Computed values

When Ca3MgSc3Se8 in R-3m is calculated with r2SCAN meta-GGA, the DOS at E_F is 0.25 per eV per atom.

When V6(P3O10)(P2O7)2 in P2_1/m, no. 11 is calculated with r2SCAN+U, the ⟨q_Bader⟩(V) is 1.69 e, the ⟨q_Bader⟩(P) is 3.89 e and the ⟨q_Bader⟩(O) is -1.56 e.

We ran HSE06 hybrid DFT on Cs3SnF7 in P4/mbm and found that its theoretical min. direct gap is 5.88 eV, its bandgap calculated with spin–orbit coupling (SOC) is 5.87 eV and its theoretical minimum direct band gap with spin-orbit coupling is 5.87 eV.

We ran r2SCAN+rVV10 on C8H12N2O3 in P-1, no. 2 and found that its slope of E_g versus pressure is -87.9 meV/GPa, its theoretical hydrostatic deformation potential of the gap (dE_g/dlnV) is 1.14 eV, its theoretical V(∂E_g^dir/∂V) is 0.65 eV and its B is 13.0 GPa.

When ErRh2Ge2 in I4/mmm, no. 139 is calculated with r2SCAN meta-GGA, the width of the photon-energy range with hyperbolic dispersion is 0.00 eV and the mean imaginary part of the interband dielectric function from 800 to 2500 nm is 31.

We ran r2SCAN meta-GGA on CrFe2Pt in I4/mmm, no. 139 and found that its mean imaginary part of the interband dielectric function from 800 to 2500 nm is 17.

When MoSb in P4/nmm, no. 129 is calculated with r2SCAN+rVV10, the stiffness matrix element C11 is 183 GPa, the stiffness matrix element C12 is 24.6 GPa, the stiffness matrix element C13 is 34.1 GPa, the stiffness matrix element C33 is 91.4 GPa, the stiffness matrix element C44 is 18.3 GPa and the stiffness matrix element C66 is 73.5 GPa.

When Tl2PbPuSe4 in P2/m, no. 10 is calculated with r2SCAN+rVV10, the ΔH_f is -1.0 eV atom⁻¹.

We ran r2SCAN meta-GGA on Ti6GaP2 in P-62m, no. 189 and found that its wavelength of the reflectance dip is 510 nm and its dip reflectance is 40 %.

When LaIr6Ge4 in P-6m2 is calculated with r2SCAN meta-GGA, the ⟨q_Bader⟩(La) is 1.63 e, the ⟨q_Bader⟩(Ir) is -0.60 e and the ⟨q_Bader⟩(Ge) is 0.50 e.

We ran r2SCAN meta-GGA on Y12Fe6In in Im-3 and found that its ΔH_f is 0.0 eV atom⁻¹.

We ran r2SCAN meta-GGA on YTiNbO6 in P-31c, no. 163 and found that its volume per atom is 12 Å^3/atom.

We ran r2SCAN meta-GGA on MgIr2Ge in P4/mmm, no. 123 (remark: metallic, and in good metals electrons carry most of the heat) and found that its ratio of bulk modulus to shear modulus is 2.72, its longitudinal wave speed c_L is 4.71 km/s, its transverse speed of sound is 2.34 km/s, its mean sound speed is 2.63 km/s, its Debye temperature θ_D is 323 K and its κ_L,min is 0.89 W/mK.

When Na2CaP4O12 in P4/nbm is calculated with r2SCAN meta-GGA, the occupation n_3p per P atom is 1.1, the centre of gravity of the occupied P 3p states with respect to the top of the valence band is -5.50 eV, the occupation n_2p per O atom is 5.1 and the centre of gravity of the occupied O 2p states with respect to the top of the valence band is -2.65 eV.

We ran r2SCAN+rVV10 on Sr2Cu2NpSe5 in C2/m and found that its magnetic moment is 0.0 μB per atom.

When CeMoF6 in P312 is calculated with r2SCAN+U, the d_NN(Mo–F) is 2.06 Å and the d_NN(Ce–F) is 2.32 Å.